Calculated properties

With DFT-r2SCAN, we obtain for Rh substituting for Cu at an intrinsic stacking fault (ISF) on (111) in Cu (space group Fm3̄m, cubic) a Bader charge of Rh (on the site nearest the fault plane) of -0.42 e, a distance from Rh to its nearest atom (on the site nearest the fault plane) of 2.557 Å, a Bader charge of Rh (far from the fault) of -0.42 e, a distance from Rh to its nearest atom (far from the fault) of 2.556 Å and a relaxation volume (far from the fault) of 3.0 Å³.